DFT results

SnSi3O8 (space group Fmm2) / rigid-ion Morse (force field) / lowest zone-center optical phonon frequency (negative if imaginary): -55.48 1/cm